Computed values

Task: estimate the MACE-MPA-0 (machine-learned potential) result for TaSi2 (Cmcm) (lattice fixed to that of ZrSi2).
Answer: lowest optical-branch frequency at the BZ center (negative for an imaginary mode) 26.13 cm^-1

Task: estimate the PET-OMAD-S (machine-learned potential) result for RhNiAl2 (Fm-3m).
Answer: lowest optical-branch frequency at the BZ center (negative for an imaginary mode) 173.2 cm^-1

Task: estimate the PET-MAD-S 1.6 (machine-learned potential) result for ordered PtSi0.75Ge0.25 (Pm) (uniaxially strained by -1% along [001]).
Answer: lowest optical-branch frequency at the BZ center (negative for an imaginary mode) -29.75 cm^-1

Q: What does PBEsol give for KRhSe2 (P-3m1)?
A: The lowest optical-branch frequency at the BZ center (negative for an imaginary mode) is 96.42 cm^-1.

Task: estimate the PET-OMat-S (machine-learned potential) result for Cs2TlInCl4 (P2/m) (on the lattice of Cs2TlInBr4).
Answer: lowest optical-branch frequency at the BZ center (negative for an imaginary mode) -45.10 cm^-1

Task: estimate the PBEsol result for Ba2Cu2Cd2S5 (C2/m) (+2% strain along the [001] axis, no transverse cell relaxation).
Answer: lowest optical-branch frequency at the BZ center (negative for an imaginary mode) 34.02 cm^-1

Task: estimate the PET-OMat-S (machine-learned potential) result for Sr3ZnIn2 (P4/mmm).
Answer: lowest optical-branch frequency at the BZ center (negative for an imaginary mode) 52.65 cm^-1

Q: What does r²SCAN give for Zn2GaPN4 (I-4) ((001) plane strained biaxially by +3%, remaining dimensions unchanged)?
A: The lowest optical-branch frequency at the BZ center (negative for an imaginary mode) is 164.9 cm^-1.